{"compound": "formation of PtHCl3(CO) from PtCl2(CO) and HCl by gas-phase oxidative addition", "method": "ωB97M-V//ωB97X-D3(BJ)", "remark": "this method missed its lab check on activation energies", "activation enthalpy at 298 K (from separated reactants, singlet path) [kJ/mol]": 15.1}
{"compound": "gas-phase reaction TiMe4 + H2O → TiMe3(OH) + CH4", "method": "ωB97M(2)//PBE0-D3(BJ)", "remark": "not checked against measurements; the barrier from the reactants' complex may be much higher", "activation enthalpy at 298 K (one step, from separated reactants) [kJ/mol]": 8.6}
{"compound": "the gas-phase reaction Ru(C6H6) + C6H5OH → RuH(OC6H5)(C6H6)", "system": "second reactant: a molecular model of a phenolic hydroxyl; surface modeled: an oxidised carbon mask, or a resist", "method": "PW6B95-D3(BJ)//ωB97X-D3(BJ) (ωB97X-V for some structures)", "remark": "not checked against measurements; another of the model's groups binds in the highest saddle, which may lie too low", "activation enthalpy at 298 K (from separated reactants, singlet path) [kJ/mol]": -49.3}
{"compound": "the gas-phase reaction Ir(C5Me5)(CO)2 + H2 → IrH(CO)2 + C5Me5H", "method": "ωB97M(2)//PBE0-D3(BJ)", "remark": "not checked against measurements; the saddle lies below the separated products; oxidative addition wasn't searched", "activation enthalpy at 298 K (one step, from separated reactants) [kJ/mol]": 172.1}
{"compound": "gas-phase reaction V(OEt)4 → V(OH)(OEt)3 + C2H4", "method": "ωB97M(2)//PBE0-D3(BJ)", "remark": "not checked against measurements", "activation enthalpy at 298 K (one step) [kJ/mol]": 254.9}
{"compound": "gas-phase reaction In(nBu)Cl2 → InHCl2 + C4H8", "system": "C4H8: 1-butene", "method": "ωB97M-V//PBE0-D3(BJ)", "remark": "not checked against measurements", "activation enthalpy at 298 K (one step) [kJ/mol]": 185.5, "Gibbs energy of activation at 298 K and 1 bar (one step) [kJ/mol]": 190, "Gibbs energy of activation at 500 K and 1 bar (one step) [kJ/mol]": 191, "Gibbs energy of activation at 700 K and 1 bar (one step) [kJ/mol]": 193}
{"compound": "gas-phase reaction VO(OiPr)3 + HF → VOF(OiPr)2 + iPrOH", "method": "ωB97M(2)//PBE0-D3(BJ)", "remark": "not checked against measurements; the barrier from the reactants' complex may be much higher", "activation enthalpy at 298 K (one step, from separated reactants) [kJ/mol]": 5.9}
{"compound": "gas-phase reaction RuCp2 + HF → RuCpF + CpH", "method": "PBE0-D3(BJ)", "remark": "not checked against measurements; the saddle lies below the separated products; the barrier from the reactants' complex may be much higher", "activation enthalpy at 298 K (one step, from separated reactants) [kJ/mol]": 174.3, "activation entropy at 298 K and 1 bar (one step, from separated reactants) [J/(mol K)]": -109}